Simulation summary

formula; system; functional; remark; ¹⁷O quadrupolar coupling constant C_Q [MHz]; η (EFG)
amorphous InGaZnO4 of low density (5.24 g/cm³); "O atom (bonded to 1 In, 1 Ga and 1 Zn; 3.66 Å from the defect) at interstitial H (charge -1; as a hydroxyl; nearest metals Ga at 2.6 Å, In at 2.7 Å, In at 2.7 Å, In at 2.9 Å and Zn at 3.0 Å)"; r2SCAN; "such values missed their lab check; a learned potential made the glass; metals trap two of the electrons, and in HSE06 such forms are almost never as stable as charge +1; includes a lasting rearrangement of the glass"; -5.43; 0.76